compound	symmetry	functional	remark	formation energy from the elements [eV atom⁻¹]	experiment
MnWO4	P2/c	PBE0	-	-2.17	formation enthalpy = -1305.8 kJ/mol, or -2.2556 eV/atom (monoclinic, 298 K)
ilmenite (FeTiO₃)	-	PBE+U	-	-2.66	formation enthalpy = -1231.2 kJ/mol (ilmenite, 298.15 K)
LiClO4	Pnma	vdW-DF3-opt2	-	-0.67	formation enthalpy = -368.6 kJ/mol, or -0.6367 eV/atom
LiNO3	R-3c	PET-MAD (a learned potential that was trained on r²SCAN), at its own relaxed structure and not DFT's	-	-1.03	formation enthalpy = -482.33 kJ/mol, or -0.9998 eV/atom (298 K)
claudetite I (As₂O₃)	-	B3LYP	it relaxed far from the starting structure	-1.25	formation enthalpy = -156.16 kcal/mol (claudetite, 298 K)
zero-dimensional perovskite Cs₄PbBr₆	-	MS2	-	-1.66	-
MAX-phase Cr₂AlC	-	MS2	-	-0.08	-
B2 TiOs	-	r²SCAN+D3	-	-0.82	-